Task: estimate the DFT-r2SCAN result for Mo substituting for Rh at the Σ5 (310)[001] symmetric tilt grain boundary in CsCl-type RhAl (substituting for Rh 2.1 Å from the boundary plane, one solute atom per 0.84 nm²) (remark: not checked against measurements).
Answer: E<sub>seg</sub> relative to a substitutional site in bulk RhAl (negative if bound) 0.31 eV